Simulation summary

* a free-standing (011) film of 8 cation layers cut from polar orthorhombic (Pca21) HfO2, polar axis c, 1×2 cell, with 3 × (F⁻ added on the positive face and O replaced by F on the negative face) per 74 Å² cell: r2SCAN+rVV10 (remark: not checked against measurements) bulk energy difference ΔE, parent phase minus monoclinic (P21/c) phase 44.8 meV per cation
* freestanding (011)-oriented ZrO2 thin film 8 cation layers thick, cut from the ferroelectric orthorhombic Pca2_1 phase, polar axis along c, 3 HF adsorbed on each surface per 38 Å² cell: one-shot HSE06 on r2SCAN+rVV10 orbitals and geometries (remark: not checked against measurements) bulk energy difference ΔE, parent phase minus monoclinic (P21/c) phase 62.4 meV per cation
* free-standing (101) slab of tetragonal (P42/nmc) Hf0.5Zr0.5O2 with 5 cation layers, hkl relative to a 3.6 Å × 3.6 Å × 5.2 Å cell, alternating Hf and Zr cation planes, each surface covered with 2 H2O per 45 Å² cell: one-shot HSE06 on r2SCAN+rVV10 orbitals and geometries (remark: not checked against measurements) bulk energy difference ΔE, parent phase minus monoclinic (P21/c) phase 125.9 meV per cation